{"compound": "BaMg₆Hg₂", "space_group": "P4/mmm", "method": "r2SCAN", "energy of the cheapest swap of two unlike atoms [eV]": 0.33}
{"compound": "Mn₂Fe₅", "space_group": "P1̄", "method": "r2SCAN", "energy of the cheapest swap of two unlike atoms [eV]": -0.21}
{"compound": "CuGaSiSe₄", "space_group": "I4̄", "method": "HSE06", "energy of the cheapest swap of two unlike atoms [eV]": 0.52}
{"compound": "BiTeS", "space_group": "C2/m", "method": "r2SCAN+rVV10", "energy of the cheapest swap of two unlike atoms [eV]": 1.50}
{"compound": "VNi₆Ge", "space_group": "P4/mmm", "method": "r2SCAN", "energy of the cheapest swap of two unlike atoms [eV]": 0.46}
{"compound": "Zr₂Co", "space_group": "I4/mcm", "method": "r2SCAN", "energy of the cheapest swap of two unlike atoms [eV]": 2.21}
{"compound": "Hf2FeGe2", "space_group": "C2/m", "method": "r2SCAN", "energy of the cheapest swap of two unlike atoms [eV]": 1.70}
{"compound": "Fe₄Pt", "space_group": "I4/m", "method": "r2SCAN", "energy of the cheapest swap of two unlike atoms [eV]": 0.25}
{"compound": "FeBi", "space_group": "P6₃/mmc", "method": "r2SCAN", "energy of the cheapest swap of two unlike atoms [eV]": 1.27}
{"compound": "ordered Mg₀.₂Zn₀.₈Ag", "space_group": "P4/mmm", "method": "r2SCAN", "energy of the cheapest swap of two unlike atoms [eV]": -0.02}
{"compound": "InGaTe3", "space_group": "Cc", "method": "r2SCAN+rVV10", "energy of the cheapest swap of two unlike atoms [eV]": 0.01}
{"compound": "cubic spinel cobalt ferrite", "method": "r2SCAN+U", "energy of the cheapest swap of two unlike atoms [eV]": 0.20}
{"compound": "YCo₂B₂", "space_group": "I4/mmm", "system": "elements: metals", "method": "r2SCAN", "energy of the cheapest swap of two unlike atoms [eV]": 3.56}
{"compound": "ScIrIn₅", "space_group": "P4/mmm", "method": "r2SCAN", "energy of the cheapest swap of two unlike atoms [eV]": 1.39}
{"compound": "ZrCo₄Al", "space_group": "F4̄3m", "method": "r2SCAN", "energy of the cheapest swap of two unlike atoms [eV]": 0.22}
{"compound": "Y2Ir2Ga", "space_group": "Immm", "system": "elements: metals", "method": "PBEsol", "energy of the cheapest swap of two unlike atoms [eV]": 1.23}
{"compound": "Ca3Rh2P2", "space_group": "Pbcm", "method": "r2SCAN", "energy of the cheapest swap of two unlike atoms [eV]": 2.15}
{"compound": "Sc₂GeSe", "space_group": "I4₁/amd", "system": "elements: metals", "method": "r2SCAN+rVV10", "remark": "another defect is cheaper", "energy of the cheapest swap of two unlike atoms [eV]": 7.99}
{"compound": "MgSnBi2", "space_group": "I-42d", "method": "r2SCAN+rVV10", "energy of the cheapest swap of two unlike atoms [eV]": 0.35}
{"compound": "ThCr2Si2-type BaCo₂As₂", "method": "r2SCAN+rVV10", "remark": "another defect is cheaper", "energy of the cheapest swap of two unlike atoms [eV]": 4.77}
{"compound": "Ca₃MgPt₈", "space_group": "R3m", "method": "r2SCAN", "energy of the cheapest swap of two unlike atoms [eV]": -0.07}
{"compound": "Cd₂Pb₂SbP₃", "space_group": "C2", "method": "r2SCAN+rVV10", "energy of the cheapest swap of two unlike atoms [eV]": 0.45}
{"compound": "magnesium germanium arsenide (MgGeAs₂)", "space_group": "I4̄2d", "method": "r2SCAN+rVV10", "energy of the cheapest swap of two unlike atoms [eV]": 1.24}
{"compound": "Zr₂AlN MAX phase", "system": "elements: metals", "method": "r2SCAN", "energy of the cheapest swap of two unlike atoms [eV]": 2.92}
{"compound": "KSrP", "space_group": "Pnma", "method": "r2SCAN", "energy of the cheapest swap of two unlike atoms [eV]": 0.64}
{"compound": "YGaS3", "space_group": "Cmcm", "system": "elements: metals", "method": "r2SCAN+rVV10", "energy of the cheapest swap of two unlike atoms [eV]": 2.11}
{"compound": "Ag₂ZnIn₂S₅", "space_group": "Cm", "method": "HSE06", "energy of the cheapest swap of two unlike atoms [eV]": 0.06}
{"compound": "TiTaN3", "space_group": "Pnma", "method": "HSE06", "energy of the cheapest swap of two unlike atoms [eV]": -0.15}
{"compound": "CrIr3", "space_group": "Pm-3m", "method": "r2SCAN", "energy of the cheapest swap of two unlike atoms [eV]": 0.97}
{"compound": "Pt₂Si₃", "space_group": "P6₃/mmc", "method": "r2SCAN", "energy of the cheapest swap of two unlike atoms [eV]": 1.59}
{"compound": "CdBeS2", "space_group": "I-42d", "system": "elements: metals", "method": "r2SCAN", "energy of the cheapest swap of two unlike atoms [eV]": 0.88}
{"compound": "NbSi", "space_group": "Immm", "method": "r2SCAN", "energy of the cheapest swap of two unlike atoms [eV]": 4.18}